First-principles data

Q: What does HSE06 on r2SCAN geometries give for an O atom (bonded to 1 In and 2 Ga; 2.70 Å from the defect) at interstitial H (charge -1; as H on metal; nearest metals Ga at 1.8 Å, In at 1.9 Å, Ga at 2.7 Å, Zn at 3.0 Å and In at 3.1 Å) in amorphous InGaZnO$_{4}$ (remark: such values missed their lab check; a learned potential made the glass; usually not the lowest form at this charge)?
A: The quadrupole coupling C_Q of ¹⁷O is 5.11 MHz.

Q: What does LAK on r2SCAN geometries give for an O atom (bonded to 3 Ga; 2.74 Å from the defect) at an O vacancy holding two H (charge 0; as two H on metals; the missing O was bonded to 2 Ga and 1 Zn; nearest metals Ga at 1.9 Å, Zn at 1.9 Å, Ga at 2.2 Å, Ga at 2.8 Å and In at 3.6 Å) in amorphous indium gallium zinc oxide with an atomic ratio of In:Ga:Zn = 2:1:1 (remark: such values missed their lab check; a learned potential made the glass; includes a lasting rearrangement of the glass)?
A: The quadrupole coupling C_Q of ¹⁷O is 4.79 MHz.